Simulation summary

A La_Zr-Cl_O pair in baddeleyite (ZrO2) (charge -1, spin 1/2, on the O site with 3 Zr at a mean 2.09 Å, about C1 symmetry, nucleus: Zr with 7 O at 2.05 to 2.28 Å, 5.57 Å from the atom with the most spin) was studied in DD-PBE0 on HSE06 geometries (remark: not checked against measurements), where its quadrupole coupling eQVzz/h of ⁹¹Zr equals -25.8 MHz. A N_O-N_O pair in ZrSiO4 (I4_1/amd, #141) (charge -1, spin 1/2, about C1 symmetry, nucleus: Zr with 7 O at 2.13 to 2.30 Å and 1 N at 2.16 Å, 2.16 Å from the atom with the most spin) was studied in HSE06 (remark: this charge is never the stable one; the sign means little, as η is near 1), where its quadrupole coupling eQVzz/h of ⁹¹Zr equals -28.7 MHz and its field-gradient asymmetry η equals 0.93. Within HSE06, Si on Hf's site next to Ta on Hf's site in HfZrO4 (Pc) (polar orthorhombic phase, Hf and Zr in alternate (001) planes, charge 0, spin 1/2, about C1 symmetry, nucleus: Zr with 7 O at 2.06 to 2.26 Å, 3.35 Å from the atom with the most spin) (remark: not checked against measurements; this charge is never the stable one; the sign means little, as η is near 1) is found to have a quadrupole coupling eQVzz/h of ⁹¹Zr of -19.7 MHz and a field-gradient asymmetry η of 0.92.